First-principles data

## monoclinic Pb3P2O8 (C2, No. 5)
PBE results
heat of formation: -1.85 eV/atom
lab value: Pb3P2O8 (C2/c): formation enthalpy = -620.3 kcal/mol (single crystal, 298 K)

## ZnSnO2 (P21/m)
rev-vdW-DF2 results
heat of formation: -1.34 eV/atom

## PtSiCSn (P3m1)
PBE results
heat of formation: 0.12 eV/atom

## rhombohedral BiPFe2O6 (R3m, No. 160), in the ferromagnetic phase
PBEsol results
heat of formation: -1.29 eV/atom

## trigonal Ge3C (P3m1, No. 156)
PBEsol results
heat of formation: 0.53 eV/atom

## cubic Zn3Cr4O6F6 (I-43m, No. 217)
PBE+U results
heat of formation: -2.05 eV/atom

## stishovite (silica) (P42/mnm, No. 136)
LDA results
remark: doubtful: it includes the strain energy of another functional's geometry
heat of formation: -3.18 eV/atom
lab value: formation enthalpy = -874.4 kJ/mol (stishovite, 298 K)

## α-HFeO2, in the ferromagnetic phase
PBE results
heat of formation: -1.06 eV/atom
lab value: HFeO2 (α, Pnma): formation enthalpy = -559.8 kJ/mol (298 K)

## monoclinic Sn3GeTe8 (P2/m, No. 10)
rev-vdW-DF2 results
heat of formation: -0.09 eV/atom

## tetragonal Ca2RuNbO6 (I4/m, No. 87)
r²SCAN results
remark: doubtful: it includes the strain energy of another functional's geometry
heat of formation: -2.61 eV/atom

## monoclinic Sn3S2Se (C2/c, No. 15)
r²SCAN results
remark: doubtful: it includes the strain energy of another functional's geometry
heat of formation: -0.41 eV/atom

## tetragonal Be15Cr6Pd8 (I-42m, No. 121)
PBE results
heat of formation: -0.21 eV/atom